Calculated properties

compound; space group; system; theory; remark; result
SrFe₂HfO₆; Imm2, No. 44; -; DFT (PBEsol); not the ground state; "density of states within about 0.2 eV of the Fermi energy 0.527 states/eV per atom; spin polarisation in the vicinity of the Fermi level -75.19 %; maximum local spin moment 2.385 μB"
Mn₂CoPd; P4/mmm, No. 123; -; r2SCAN meta-GGA; -; "density of states within about 0.2 eV of the Fermi energy 0.329 states/eV per atom; mean carrier speed at the Fermi energy 5.614 10⁵ m/s; spin polarisation in the vicinity of the Fermi level 26.33 %; maximum local spin moment 3.729 μB"
MgRhAs₂; R3m, No. 160; -; DFT-LDA; -; "density of states within about 0.2 eV of the Fermi energy 0.542 states/eV per atom; mean carrier speed at the Fermi energy 5.156 10⁵ m/s"
GaAl₃N₂As₂; R3m, No. 160; -; PBE+D3; -; density of states within about 0.2 eV of the Fermi energy 0.161 states/eV per atom
Zr₂CIn MAX phase; -; -; DFT (PBE); -; density of states within about 0.2 eV of the Fermi energy 0.288 states/eV per atom
α-Sn; Fd3̄m, No. 227; +1.5% biaxial strain in the (001) plane, other dimensions held; DFT-LDA; -; "density of states within about 0.2 eV of the Fermi energy 0.070 states/eV per atom; ΔE vs. the undeformed cell 4.861 meV per atom; mean biaxial stress (tension positive) 1.406 GPa"
Heusler LiAg₂In; -; +1% uniaxial strain along [111]; DFT-LDA; -; "density of states within about 0.2 eV of the Fermi energy 0.281 states/eV per atom; mean carrier speed at the Fermi energy 12.32 10⁵ m/s"
Co2PdSi6; P-3m1; -; r2SCAN meta-GGA; -; density of states within about 0.2 eV of the Fermi energy 0.220 states/eV per atom
Ti₄CrC₅; R3̄m, No. 166; -1% biaxial strain in the (0001) plane; LAK; -; "density of states within about 0.2 eV of the Fermi energy 0.240 states/eV per atom; spin polarisation in the vicinity of the Fermi level 49.44 %; maximum local spin moment 2.052 μB"
TiVCN; P4/mmm, No. 123; +3% uniaxial strain along [001], other dimensions held; DFT (PBEsol); -; "density of states within about 0.2 eV of the Fermi energy 0.555 states/eV per atom; mean carrier speed at the Fermi energy 4.702 10⁵ m/s; tension-positive uniaxial stress 18.03 GPa"
NbWS₄; Cm, No. 8; -2.4% biaxial strain in the (100) plane; GFN1-xTB (tight binding); -; "density of states within about 0.2 eV of the Fermi energy 0.646 states/eV per atom; mean biaxial stress (tension positive) -5.035 GPa"
Ge; -; two-dimensional crystal; DFT (PBEsol); -; "density of states within about 0.2 eV of the Fermi energy 0.124 states/eV per atom; average in-plane Young's modulus Y2D 53.93 N/m"
AlLi; P-6m2; on the lattice of AlZn; PBE+D3; -; "density of states within about 0.2 eV of the Fermi energy 0.265 states/eV per atom; mean carrier speed at the Fermi energy 9.303 10⁵ m/s"
NiAs-type SnCu; -; +1% uniaxial strain along [0001]; DFT (PBEsol); -; "density of states within about 0.2 eV of the Fermi energy 0.318 states/eV per atom; mean carrier speed at the Fermi energy 11.20 10⁵ m/s; ΔE vs. the undeformed cell 0.958 meV per atom; tension-positive uniaxial stress 1.531 GPa"
HfZr₂TaMo₂; Imm2, No. 44; +3% biaxial strain in the (001) plane; DFT (PBEsol); -; "density of states within about 0.2 eV of the Fermi energy 1.099 states/eV per atom; ΔE vs. the undeformed cell 16.96 meV per atom; mean biaxial stress (tension positive) 4.579 GPa"
Hf₃V₂N₅; R3̄m, No. 166; +2% biaxial strain in the (0001) plane; MS2; -; density of states within about 0.2 eV of the Fermi energy 0.518 states/eV per atom